Calculations on a La6N3SeS2(001) slab (space group C2/m, #12) (terminated by half a plane of N over La and S) with r2SCAN yield a WF of 2.76 eV.

Calculations on the (010) surface of Fe5Ga3 (space group Cmmm) (ending in half a plane of Ga over 2 Fe) with r2SCAN yield a WF of 4.26 eV.

Calculations on an In4NiCa(010) slab (space group Cmcm, #63) (terminated by 2 In over In) with r2SCAN yield a WF of 4.03 eV.

Calculations on an InHg(10-11) slab (space group R-3m, #166) (terminated by half a plane of In over Hg) with r2SCAN yield a WF of 3.98 eV.

With r2SCAN, we obtain for an IrGd3(001) slab (space group Pnma, #62) (terminated by Ir over Gd) a WF of 3.17 eV.

With r2SCAN, we obtain for a Ni4CaB(10-10) slab (space group P6/mmm, #191) (terminated by NiB over 4 Ni) a WF of 5.27 eV.

With r2SCAN, we obtain for the (001) surface of Ba2Cr3As2O2 (space group I4/mmm) (ending in half a plane of Ba over CrO2) a WF of 1.15 eV.

With r2SCAN, we obtain for a PtNi3Y4(101) slab (space group Pm, #6) (terminated by half a plane of Y over Y, Ni and Ni) a WF of 2.90 eV.

Calculations on a Pd7MnP2(103) slab (space group I4/mmm, #139) (terminated by Pd over Pd and Pd) with r2SCAN yield a WF of 4.50 eV.

With r2SCAN, we obtain for an AgIr2Mg3Y3(10-10) slab (space group P-62m, #189) (terminated by half a plane of YMgAg over Mg) a WF of 3.13 eV.

Calculations on the (010) surface of CoGa2Al (space group Cmcm) (ending in Al over 2 Ga) with r2SCAN yield a WF of 4.44 eV.

Calculations on a Cu2Pd3Ba(10-11) slab (space group P6/mmm, #191) (terminated by Cu over Pd) with r2SCAN yield a WF of 4.17 eV.